Simulation summary

We ran PBE0-D3(BJ)/SMD//B3LYP-D4 on the Si–F cleavage reaction of Si(OH)F2-F with OH⁻ in water (associative attack at 1 molar etchant, with 3 more water molecules included explicitly) (remark: this method missed its lab check; the change with temperature is unreliable) and found that its log10 of the Eyring rate constant per bond (s⁻¹) at 80 °C and 1 M etchant is 5.6. We ran LDA on wurtzite Al0.75Sc0.25N with Ca on 4.17% of the cation sites and Zr on 4.17% of the cation sites (stress-free, one quasi-random Al32Sc12Zr2Ca2N48 cell, uniform polarization reversal through the layered hexagonal structure) (remark: not checked against measurements) and found that its polarisation switching barrier is 65.1 meV per formula unit, its ΔE(reversed − initial), same dopant site occupancy is 17.7 meV per formula unit and its switched charge density along c divided by two (Ps) is 108.0 μC/cm². We ran RPBE on r2SCAN+rVV10 geometries on a capacitor at V = 0 (film: wurtzite AlN (0001), both electrodes: IrO2 (101) with O termination) (monodomain film of 8 cation layers, rutile IrO2 electrodes strained to the film lattice) (remark: the same calculation in HSE06 missed its lab check; an electrode reconstructed; an interface reacted) and found that its φBn at the interface where P points from the electrode into the film is 2.94 eV, its electron barrier Φe at the interface with positive bound polarization charge is 2.59 eV, its φBp at the interface where P points from the electrode into the film is 1.39 eV and its hole injection barrier at the electrode to which the polarization points is 1.73 eV. When the reaction [C2H3O2]* + Mo(cht)(CO)3 → [C2H3O2]Mo(cht)(CO)2* + CO (Mo(cht)(CO)3 = tricarbonyl(cycloheptatriene)molybdenum) at a full inhibitor layer of acetic acid (bound by AcOH + OH* → C2H3O2* + H2O; 3.4 per nm²), less one molecule per cell, on amorphous SiO2 with 4.1 OH per nm² (1.45 nm² cell) is calculated with HSE06-D3(BJ)//r2SCAN+rVV10 (remark: not checked against measurements; an unconfirmed saddle; one patch of a glass that a learned potential made; the slab has a lower form), the energy of the transition state with respect to the separated reactants is 0.93 eV and the activation energy Ea referenced to the adsorbed state is 1.79 eV.